PBEsol run on Pb₂YNbO₆ [#225] finished: calculated Eg^dir = 2.221 eV
r2SCAN+D3(BJ) run on SnZnO₂ [#99] finished: calculated Eg^dir = 1.474 eV
GW (G0W0@PBE) run on SrPbF₄ [#123] finished: calculated Eg^dir = 7.391 eV
PBE0@PBE run on SnGe₇S₈ [#8] finished: calculated Eg^dir = 2.647 eV